DFT results

Zr3TiN4 (space group R-3m), interstitial Zn
functional: DFT (r2SCAN)
Zn binding energy (one added atom): -6.63 eV
intercalation voltage for one added Zn atom: -3.31 V
effective volume of one added zinc atom: 19.6 Å^3
net spin moment change of the simulation cell after inserting one zinc atom: 0.00 μB

LaIrO3 (space group Pnma, no. 62), Zn interstitial (Zn(i))
functional: DFT (r2SCAN)
remark: with the framework broken
Zn binding energy (one added atom): -2.52 eV

YSc3O6 (space group Ia-3, no. 206), Zn interstitial (Zn(i))
functional: DFT (r2SCAN)
Zn binding energy (one added atom): -5.55 eV
intercalation voltage for one added Zn atom: -2.77 V
effective volume of one added zinc atom: 12.4 Å^3
net spin moment change of the simulation cell after inserting one zinc atom: 0.00 μB

Nb3B2 (space group P4/mbm, no. 127), Zn interstitial (Zn(i))
functional: DFT (r2SCAN)
remark: with one B atom pushed out of its site, with the framework broken
Zn binding energy (one added atom): -4.76 eV

Zr7N8 (space group P-1, no. 2), Zn interstitial (Zn(i))
functional: DFT (r2SCAN)
Zn binding energy (one added atom): -0.71 eV
intercalation voltage for one added Zn atom: -0.36 V
effective volume of one added zinc atom: 0.5 Å^3
net spin moment change of the simulation cell after inserting one zinc atom: 0.00 μB

ThFeAsN (space group P4/nmm, no. 129), Zn interstitial (Zn(i))
functional: DFT (r2SCAN)
remark: with the framework broken
Zn binding energy (one added atom): -2.68 eV

PtSi64 (space group R-3m, no. 166), Zn interstitial (Zn(i))
functional: DFT (r2SCAN)
remark: with the framework broken
Zn binding energy (one added atom): -2.10 eV

MnCo10B3 (space group Fm-3m), interstitial Zn
functional: DFT (r2SCAN)
Zn binding energy (one added atom): 1.25 eV
intercalation voltage for one added Zn atom: 0.62 V
effective volume of one added zinc atom: 2.8 Å^3
net spin moment change of the simulation cell after inserting one zinc atom: -2.85 μB

Mg4Te3S (space group Pmm2), interstitial Zn
functional: r²SCAN+rVV10
Zn binding energy (one added atom): -1.76 eV
intercalation voltage for one added Zn atom: -0.88 V
effective volume of one added zinc atom: 13.3 Å^3
net spin moment change of the simulation cell after inserting one zinc atom: 0.00 μB

Sc4ZrN5 (space group Immm, no. 71), Zn interstitial (Zn(i))
functional: DFT (r2SCAN)
Zn binding energy (one added atom): -6.83 eV
intercalation voltage for one added Zn atom: -3.41 V
effective volume of one added zinc atom: 16.1 Å^3
net spin moment change of the simulation cell after inserting one zinc atom: 0.00 μB

Ti4Ta2C5 (space group C2/m), interstitial Zn
functional: DFT (r2SCAN)
Zn binding energy (one added atom): -2.97 eV
intercalation voltage for one added Zn atom: -1.48 V
effective volume of one added zinc atom: 12.3 Å^3
net spin moment change of the simulation cell after inserting one zinc atom: 0.00 μB

Sc5TaN6 (space group C2/m), interstitial Zn
functional: DFT (r2SCAN)
Zn binding energy (one added atom): -7.96 eV
intercalation voltage for one added Zn atom: -3.98 V
effective volume of one added zinc atom: 18.1 Å^3
net spin moment change of the simulation cell after inserting one zinc atom: 0.00 μB

Ir2Ge5 (space group C2/c), interstitial Zn
functional: DFT (r2SCAN)
Zn binding energy (one added atom): -0.66 eV
intercalation voltage for one added Zn atom: -0.33 V
effective volume of one added zinc atom: 16.2 Å^3
net spin moment change of the simulation cell after inserting one zinc atom: 0.00 μB

ScTi2N (space group Cmmm, no. 65), Zn interstitial (Zn(i))
functional: DFT (r2SCAN)
Zn binding energy (one added atom): -1.90 eV
intercalation voltage for one added Zn atom: -0.95 V
effective volume of one added zinc atom: 17.7 Å^3
net spin moment change of the simulation cell after inserting one zinc atom: 0.00 μB

Ni5B2 (space group C2/c, no. 15), Zn interstitial (Zn(i))
functional: DFT (r2SCAN)
remark: with one B atom pushed out of its site, with the framework broken
Zn binding energy (one added atom): -2.12 eV

Hg2CdTe2S (space group Cmc21, no. 36), Zn interstitial (Zn(i))
functional: r²SCAN+rVV10
remark: with one Hg atom pushed out of its site, with the framework broken
Zn binding energy (one added atom): -0.37 eV

Mo5B3 (space group I4/mcm, no. 140), Zn interstitial (Zn(i))
functional: DFT (r2SCAN)
remark: with one B atom pushed out of its site, with the framework broken
Zn binding energy (one added atom): -3.17 eV

Y4C7 (space group P21/c, no. 14), Zn interstitial (Zn(i))
functional: DFT (r2SCAN)
Zn binding energy (one added atom): -2.43 eV
intercalation voltage for one added Zn atom: -1.21 V
effective volume of one added zinc atom: 14.2 Å^3
net spin moment change of the simulation cell after inserting one zinc atom: 0.00 μB

CsSmSiS4 (space group P212121, no. 19), Zn interstitial (Zn(i))
functional: r²SCAN+rVV10
remark: 4f moments left out
Zn binding energy (one added atom): -1.99 eV
intercalation voltage for one added Zn atom: -1.00 V
effective volume of one added zinc atom: 31.6 Å^3
net spin moment change of the simulation cell after inserting one zinc atom: 0.00 μB

ZnZr8N4 (space group I4/m, no. 87), native Zn interstitial (Zn(i))
functional: DFT (r2SCAN)
Zn binding energy (one added atom): -0.85 eV
intercalation voltage for one added Zn atom: -0.42 V
effective volume of one added zinc atom: 18.4 Å^3
net spin moment change of the simulation cell after inserting one zinc atom: 0.00 μB

Cu7Ge (space group Fm-3m, no. 225), Zn interstitial (Zn(i))
functional: DFT (r2SCAN)
remark: with one Cu atom pushed out of its site, sensitive to the k-mesh, with the framework broken
Zn binding energy (one added atom): -2.82 eV

TaNb2B4 (space group Immm, no. 71), Zn interstitial (Zn(i))
functional: DFT (r2SCAN)
remark: with the framework broken
Zn binding energy (one added atom): -8.13 eV

Ni7B3 (space group P63mc, no. 186), Zn interstitial (Zn(i))
functional: DFT (r2SCAN)
remark: with one B atom pushed out of its site, with the framework broken
Zn binding energy (one added atom): -2.20 eV

Pt5Te4 (space group P21/c, no. 14), Zn interstitial (Zn(i))
functional: DFT (r2SCAN)
Zn binding energy (one added atom): -0.65 eV
intercalation voltage for one added Zn atom: -0.33 V
effective volume of one added zinc atom: 13.5 Å^3
net spin moment change of the simulation cell after inserting one zinc atom: 0.00 μB